DFT results

Q: What does AM05 give for orthorhombic Zr₄RhCu in Cmmm (remark: doubtful: it includes the strain energy of another functional's geometry)?
A: The enthalpy of formation is -0.34 eV per atom.

Q: What does MACE-MPA-0 (machine-learned potential) give for monoclinic TaNbCr₃Co in P2/m (1/1 superlattice)?
A: The enthalpy of formation is -0.10 eV per atom.